Calculated properties

Task: estimate the DD-RSH-CAM result for a Ti(Sb) center in antimonselite (antimony triselenide) (4c Wyckoff site, 5 Se neighbors, mean distance 2.84 Å) (remark: this charge state isn't settled).
Answer: distance from the Ti atom to its nearest neighbour, Se (charge +1) 2.31 Å, displacement of the Ti atom from the lattice site (charge +1) 0.60 Å, distance from the Ti atom to its nearest neighbour, Se (charge 0) 2.41 Å, displacement of the Ti atom from the lattice site (charge 0) 0.51 Å, distance from the Ti atom to its nearest neighbour, Se (charge -2) 2.54 Å and displacement of the Ti atom from the lattice site (charge -2) 0.22 Å